With r²SCAN, we obtain for Pt4CuZn3 [I4/mmm] (-3% biaxial strain in the (110) plane) an εzz (z normal to the (110) plane) of 3.364 %.
With HSE, we obtain for CaAl2Te4 [I422, no. 97] (+3% equibiaxial strain in (110)) an εzz (z normal to the (110) plane) of -1.638 %.
With r²SCAN, we obtain for Zn2InSb2 [I4/mmm, no. 139] (-2.4% equibiaxial strain in (110)) an εzz (z normal to the (110) plane) of 3.441 %.
With r²SCAN, we obtain for Y2NiAl4Ge2 [I4/mmm, no. 139] (-3.6% equibiaxial strain in (110)) an εzz (z normal to the (110) plane) of 1.830 %.
With r²SCAN+D3(BJ), we obtain for trippkeite copper(II) metaarsenite (-0.75% equibiaxial strain in (110)) an εzz (z normal to the (110) plane) of 0.335 %.
Calculations on NaCl-type terbium monotelluride (-2% equibiaxial strain in (110)) with GGA-PBEsol (remark: doubtful: the cells may be in different spin or electronic states, so their differences needn't come from the stated change) yield an εzz (z normal to the (110) plane) of 1.648 %.
With GGA-PBEsol, we obtain for URh2Si2 [I4/mmm, no. 139] (+2.4% equibiaxial strain in (110)) an εzz (z normal to the (110) plane) of -0.982 %.
With r²SCAN, we obtain for Sc2Hf5ZrN8 [I4/mmm] (-2% biaxial strain in the (110) plane) an εzz (z normal to the (110) plane) of 0.820 %.
Calculations on Y2SeO6 [I-42m] (-1% biaxial strain in the (110) plane) with r²SCAN yield an εzz (z normal to the (110) plane) of 0.757 %.
With GGA-PBEsol, we obtain for PdPt4Ni3 [I4/mmm, no. 139] (+0.5% equibiaxial strain in (110)) an εzz (z normal to the (110) plane) of -0.437 %.
Calculations on HfZrPt2Pd4 [P4/mmm, no. 123] (-0.8% equibiaxial strain in (110)) with r²SCAN yield an εzz (z normal to the (110) plane) of 0.815 %.
Calculations on Zr5WZn2 [I4/mmm, no. 139] (-3% equibiaxial strain in (110)) with r²SCAN yield an εzz (z normal to the (110) plane) of 5.349 %.